Hg2Zn4S5Se (R3m) (+2% biaxial strain in the (0001) plane, other dimensions held) was studied in PET-OMat-S (machine-learned potential), where its frequency of the lowest Γ-point optical mode (negative values denote imaginary frequencies) equals 23.50 cm⁻¹. Within r²SCAN, CdZn3Hg2S5Se (No. 8) (under biaxial strain of +1.2% in the (001) plane) is found to have a frequency of the lowest Γ-point optical mode (negative values denote imaginary frequencies) of 14.28 cm⁻¹. Within GGA-PBEsol, BaCu4P2 (No. 166) is found to have a frequency of the lowest Γ-point optical mode (negative values denote imaginary frequencies) of 78.12 cm⁻¹. K2MgGeTe4 (No. 121) (with the lattice vectors of K2MgSnTe4) was studied in r²SCAN, where its frequency of the lowest Γ-point optical mode (negative values denote imaginary frequencies) equals 56.30 cm⁻¹. Within HSE, Cr3Si-type Nb3Rh is found to have a frequency of the lowest Γ-point optical mode (negative values denote imaginary frequencies) of 112.4 cm⁻¹. ZnGa2SeSTe2 (P1) (-3% biaxial strain in the (100) plane) was studied in r²SCAN, where its frequency of the lowest Γ-point optical mode (negative values denote imaginary frequencies) equals 69.47 cm⁻¹, its average ε∞ equals 7.794 and its n_avg (long-wavelength limit, mean over directions) equals 2.792. Within r²SCAN, GaAl3N4 (No. 156) (uniaxial strain ε = -1.2% along [0001]) is found to have a frequency of the lowest Γ-point optical mode (negative values denote imaginary frequencies) of 142.0 cm⁻¹, a Tr(κL)/3 at 300 K of 163.0 W/m·K, a lattice thermal conductivity perpendicular to the c axis at 300 K of 199.6 W/m·K, a κL,c(300 K) of 89.75 W/m·K and an average lattice thermal conductivity of the isotopically pure crystal at 300 K of 169.5 W/m·K. VNb (Fd-3m) was studied in HSE (remark: doubtful: a missing or small moment may come from starting with too little spin, or none), where its frequency of the lowest Γ-point optical mode (negative values denote imaginary frequencies) equals 174.6 cm⁻¹.